Calculations on B6N3AsP2 in P31m, #157 with HSE03 (remark: doubtful: the step to a band edge, which was taken from another method's bands, may not hold here) yield a calculated band gap of 0.61 eV.
Calculations on HfZr2TiTe8 in P2/m, #10 with GGA-PBE (remark: doubtful: the average over energy may be far from the value at the Fermi level itself, and can even change the other way) yield a density of states within about 0.4 eV of the Fermi level of 0.362 states/eV per atom.
With r²SCAN, we obtain for a neutral V_N center in In2GaAlN4 in I-4, #82 (vs. pure elements, 32 atoms/cell) a defect formation energy of 3.14 eV.
With PBE+D3(BJ), we obtain for orthorhombic magnesium silicon nitride (remark: doubtful: it includes the strain energy of another functional's geometry) an energy of formation of -1.28 eV per atom.